Computed values

non-crystalline InGaZnO4 formed by cooling at 3 kelvin per picosecond, metal with a share of the trapped electrons at an O vacancy holding one H (charge -1; with two electrons trapped on metals)
functional: r2SCAN ΔSCF
remark: not checked against measurements; a learned potential made the glass; most sites may ionize in a larger cell; most sites are probably less stable than at charge +1
dispersion (1 s.d.) of zinc 2p core-level shifts among the 9 such sites occupied by zinc: 0.18 eV

indium zinc oxide (amorphous, 1 In per 3 Zn), nearest metal to an H on metal at interstitial H (charge -1)
functional: HSE06 ΔSCF on r2SCAN geometries
remark: not checked against measurements; a learned potential made the glass; some sites may ionize in a larger cell; some sites aren't minima in HSE06; some sites include a lasting rearrangement of the glass; most sites probably have a lower form
dispersion (1 s.d.) of zinc 2p core-level shifts among the 26 such sites occupied by zinc: 0.26 eV